Task: estimate the r²SCAN + T-matrix and Boltzmann transport result for Nb on Si's site in 3C-SiC (space group F-43m) (charge +1, no free-carrier scattering, 1e20 defects/cm³) (remark: this method missed its lab check on dopants that give free carriers; may not be converged in the phonon mesh).
Answer: lattice thermal conductivity at 300 K (with only the defect's mass change) 235 W/(m K)